DFT results

crystal  space group  theory  volume [Å³ per atom]
V2NbMoC3  R3m  SG4  10.6